Computed values

Zr3Fe4Si4 (Immm), (013) surface by r2SCAN → surface energy γ 2.13 J/m2
TiPtAl(10-13) slab (P63/mmc) by r2SCAN → surface energy γ 1.74 J/m2
HfRhSi (Pnma), dilute limit of Yb doping by r2SCAN → E_sol(Yb_Hf) -0.86 eV, solution energy of Yb on the Hf site at saturation 0.48 eV, volume change per Yb atom substituting for Hf 4.6 Å3
Y5Pb4 (Cmce) by r2SCAN → modulus of elasticity in shear 28 GPa, Young's modulus E 73 GPa
CdZn15Ge16As8P24 (P1) by r²SCANh → net magnetic moment μ 0.00 μ_B/atom
Ag2InGaTe4 (I-4) by G0W0@r²SCAN → calculated smallest vertical QP gap minus fundamental QP gap (G₀W₀ without e–h interaction) 0.00 eV
BaCuInS3 (Cmcm) by r2SCAN → bulk modulus 58 GPa
Sr3Sc4O9 (R3) by HSE06 → net magnetic moment μ 0.00 μ_B/atom